DFT results

Formula  Symmetry  Theory  Result
tetragonal La2Ir4AlGe3  No. 115  r2SCAN  magnitude of CQ(Al) 3.38 MHz; frequency of the uppermost Al NQR line 1.02 MHz
LaCr(AsO4)2  P-3m1  r²SCAN+U  magnitude of CQ(Cr) 3.60 MHz; frequency of the uppermost Cr NQR line 1.80 MHz; EFG tensor eigenvalue Vzz for As -5.00 ×10²¹ V/m²; electric field gradient asymmetry η at the arsenic nucleus 0.00; magnitude of CQ(As) 37.6 MHz; frequency of the uppermost As NQR line 18.8 MHz
rhombohedral BiGaO3  No. 148  r²SCAN+rVV10  magnitude of CQ(Ga) 4.80 MHz; frequency of the uppermost Ga NQR line 2.40 MHz; EFG tensor eigenvalue Vzz for O 7.50 ×10²¹ V/m²; electric field gradient asymmetry η at the oxygen nucleus 0.86; magnitude of CQ(O) 4.64 MHz; frequency of the uppermost O NQR line 1.26 MHz
trigonal MgCo(OH)2Cl2  No. 156  r²SCAN+U+rVV10  magnitude of CQ(Co) 84.9 MHz; frequency of the uppermost Co NQR line 18.2 MHz
tetragonal CoNi2Pd  No. 123  r2SCAN  magnitude of CQ(Ni) 2.96 MHz; frequency of the uppermost Ni NQR line 1.48 MHz; EFG tensor eigenvalue Vzz for Pd 1.54 ×10²¹ V/m²; electric field gradient asymmetry η at the palladium nucleus 0.00; magnitude of CQ(Pd) 24.6 MHz; frequency of the uppermost Pd NQR line 7.37 MHz
Ca2Rh5GaP2  P4/mbm  r2SCAN  magnitude of CQ(Ga) 10.5 MHz; frequency of the uppermost Ga NQR line 5.23 MHz; EFG tensor eigenvalue Vzz for P -1.00 ×10²¹ V/m²; electric field gradient asymmetry η at the phosphorus nucleus 0.15
RbLiBrCl  Cmcm  r²SCAN+rVV10  magnitude of CQ(Li) 0.0070 MHz; frequency of the uppermost Li NQR line 0.0036 MHz; EFG tensor eigenvalue Vzz for Br 5.66 ×10²¹ V/m²; electric field gradient asymmetry η at the bromine nucleus 0.51; magnitude of CQ(Br) 42.2 MHz; frequency of the uppermost Br NQR line 22.0 MHz
RbLaTiSe4  P21/m  r²SCAN+rVV10  magnitude of CQ(La) 44.9 MHz; frequency of the uppermost La NQR line 9.28 MHz; EFG tensor eigenvalue Vzz for Ti -2.84 ×10²¹ V/m²; electric field gradient asymmetry η at the titanium nucleus 0.48; magnitude of CQ(Ti) 17.0 MHz; frequency of the uppermost Ti NQR line 3.55 MHz